Computed values

* o-hafnium oxide (Pca2₁), tantalum at the hafnium position, net spin moment: 0 μB for charge -3, 1 μB for charge -4: r2SCAN mass-weighted displacement ΔQ between the charge states (-3/-4) 7.65 amu^½ Å, largest displacement of an atom between the charge states (-3/-4) 0.44 Å
* 4H-SiC (P63mc), Ca on Si's site, on the quasi-cubic site of Si, net spin 1 μB at charge -1 and 0 μB at charge -2: DD-r²SCAN mass-weighted displacement ΔQ between the charge states (-1/-2) 1.17 amu^½ Å, largest displacement of an atom between the charge states (-1/-2) 0.11 Å
* beta-Si3N4 (P63/m), As on Si's site, net spin 0 μB at charge +1 and 1 μB at charge 0: HSE06 (remark: one charge is never the lowest (negative U)) mass-weighted displacement ΔQ between the charge states (+1/0) 2.08 amu^½ Å, largest displacement of an atom between the charge states (+1/0) 0.23 Å
* GaN (gallium nitride), native gallium interstitial, net spin moment: 0 μB for charge +3, 1 μB for charge +2: HSE06 mass-weighted displacement ΔQ between the charge states (+3/+2) 2.92 amu^½ Å, largest displacement of an atom between the charge states (+3/+2) 0.17 Å
* InGaZnO₄ (IGZO) (P2/m), selenium at the oxygen position, cation-ordered structure, O site coordinated by 1 Ga + 3 In, average distance 2.15 Å, total magnetic moment 1 μB for q = +3 and 0 μB for q = +2, metastable configuration for q = +2: r2SCAN (remark: it has rearranged away from the named sites; one charge is never the lowest (negative U); an unsure charge correction; one charge would lose its carrier to a band) mass-weighted displacement ΔQ between the charge states (+3/+2) 7.79 amu^½ Å, largest displacement of an atom between the charge states (+3/+2) 0.68 Å
* Si (silicon), complex of a substitutional sulfur atom and a nickel interstitial, net spin moment: 0 μB for charge +2, 1 μB for charge +1: r2SCAN mass-weighted displacement ΔQ between the charge states (+2/+1) 1.32 amu^½ Å, largest displacement of an atom between the charge states (+2/+1) 0.14 Å
* alpha-quartz silica, vacant oxygen site, net spin moment: 0 μB for charge 0, 1 μB for charge -1: HSE06 (remark: the same atoms are lower as another defect) mass-weighted displacement ΔQ between the charge states (0/-1) 4.39 amu^½ Å, largest displacement of an atom between the charge states (0/-1) 0.50 Å